Computed values

interface of GaAs with Zn0.375Mg0.625S0.5Se0.5, coherently strained to (110)-oriented GaAs by HSE06 + spin-orbit coupling => hole barrier from the first layer into the second 1.76 eV, calculated first layer's gap 1.30 eV, calculated second layer's gap 3.37 eV
interface of PbTiO3 with CaSnO3, coherently strained to (001)-oriented SrZr0.25Ti0.75O3 by a dielectric-dependent hybrid + spin-orbit coupling => hole barrier from the first layer into the second 1.87 eV, calculated first layer's gap 2.43 eV, calculated second layer's gap 4.97 eV
interface of AlxGa1−xN (x = 0.5625) with InxAl1−xN (x = 0.1875), coherently strained to (0001)-oriented Mg0.125Zn0.875O by HSE06 + spin-orbit coupling (remark: this method failed a lab check: barrier for holes) => hole barrier from the first layer into the second -0.00205 eV
interface of InAs with In0.1875Al0.8125As0.5Sb0.5, coherently strained to (001)-oriented In0.75Al0.25As by HSE06 + spin-orbit coupling => hole barrier from the first layer into the second 0.0533 eV, calculated first layer's gap 0.316 eV